Calculated properties

According to PET-OMat-S (machine-learned potential), a 2D form of MoSTe has an average in-plane Young's modulus of the sheet of 92.89 N/m.